| Compound | Symmetry | Case | Method | Volume [Å³ per atom] |
|---|---|---|---|---|
| CdPtH6 | R-3 | - | GGA-PBEsol | 9.0 |
| rhombohedral ZrCaP<sub>2</sub> | R-3m | - | r2SCAN meta-GGA | 21.3 |
| ZrSiC2 | P3m1 | +1.2% biaxial strain in the (0001) plane | r2SCAN meta-GGA | 13.5 |
| trigonal Al<sub>2</sub>MoTa<sub>3</sub>C<sub>2</sub> | P3m1 | - | r2SCAN meta-GGA | 14.0 |
| orthorhombic AlHf<sub>2</sub> | Amm2 | - | r2SCAN+D3(BJ) | 19.9 |
| tetragonal Ga<sub>2</sub>Sr<sub>3</sub>O<sub>6</sub> | I4/mmm | - | r2SCAN meta-GGA | 13.6 |
| Ga5Al3As8 | P3m1 | - | GFN1-xTB (tight binding) | 23.1 |
| ZrNb | P4/nmm | - | GGA-PBEsol | 19.8 |
| tetragonal Ag<sub>4</sub>Cl<sub>3</sub>Br | I-42m | -1.5% axial strain in the [001] direction | r2SCAN meta-GGA | 27.7 |
| monoclinic Zn<sub>3</sub>MgGe<sub>4</sub>O<sub>12</sub> | C2 | - | r2SCAN meta-GGA | 11.1 |
| monoclinic GaIn<sub>3</sub>Se<sub>3</sub>S | Cm | under 6 GPa pressure | HSE06+D3(BJ) | 23.3 |
| triclinic InSe | P-1 | - | HSE06+D3(BJ) | 25.0 |
| hexagonal RuGe<sub>2</sub>Al<sub>6</sub> | P-62m | - | PET-OMat-S (machine-learned potential) | 16.7 |
| tetragonal Sn<sub>3</sub>HfO<sub>8</sub> | P-4m2 | -1% axial strain in the [001] direction | r2SCAN meta-GGA | 13.7 |
| tetragonal IrCrTa<sub>2</sub> | P4/mmm | under 8 GPa pressure | HSEsol | 14.5 |
| trigonal In<sub>4</sub>PAs<sub>3</sub> | P3m1 | - | BEEF-vdW | 29.4 |